First-principles data

formula; symmetry; theory; remark; result
ordered CdS0.5Te0.5; R3m, No. 160; HSE; -; calculated smallest direct gap 0.867 eV
ZnIn2SiO6; R3, No. 146; MACE-MPA-0 (machine-learned potential); without LO-TO splitting; highest zone-center phonon frequency 672 cm-1